compound & symmetry & functional & remark & result \\
\hline
Ba$_2$Ir$_3$CuSb$_4$ & No. 115 & DFT-r2SCAN & - & ρ 9.98 g cm⁻³ \\
Y$_3$Ag$_3$Zn$_2$ & No. 189 & DFT-r2SCAN & - & ρ 6.80 g cm⁻³ \\
Fe$_{14}$AlGe & No. 65 & DFT-r2SCAN & - & ρ 7.66 g cm⁻³ \\
CoPd & No. 63 & DFT-r2SCAN & - & ρ 10.5 g cm⁻³ \\
Ni5Ga2Sb & I4/mmm & DFT-r2SCAN & - & ρ 9.37 g cm⁻³ \\
YbGa5 & I4/mmm & DFT-r2SCAN & - & ρ 7.46 g cm⁻³ \\
La$_4$CuGe$_8$ & No. 25 & DFT-r2SCAN & - & ρ 6.52 g cm⁻³ \\
LaCu$_2$Ga$_2$ & No. 139 & DFT-r2SCAN & - & ρ 7.32 g cm⁻³; bulk modulus 91.5 GPa; compressional wave velocity 4.31 km s⁻¹; transverse wave speed c$_T$ 2.13 km s⁻¹; average sound velocity 2.39 km s⁻¹; characteristic Debye temperature Θ 269 K \\
Hf$_4$CoNi$_3$ & No. 25 & DFT-r2SCAN & - & ρ 12.4 g cm⁻³ \\
ScNiRhGa & No. 216 & DFT-r2SCAN & - & ρ 8.03 g cm⁻³ \\
YbSbO$_3$ & No. 148 & DFT-r2SCAN & - & ρ 7.55 g cm⁻³ \\
HfNb$_2$Al & No. 123 & DFT-r2SCAN & elastically unstable & ρ 8.85 g cm⁻³ \\
Pt$_4$B & No. 129 & DFT-r2SCAN & elastically unstable & ρ 18.9 g cm⁻³ \\
BaYCo4O7 & Cmc21 & r2SCAN+U & - & ρ 5.34 g cm⁻³ \\
tetragonal ErCo9Si2 & I41/amd & DFT-r2SCAN & - & ρ 8.66 g cm⁻³ \\
AgBiZnO$_4$ & No. 74 & DFT-r2SCAN & - & ρ 7.69 g cm⁻³ \\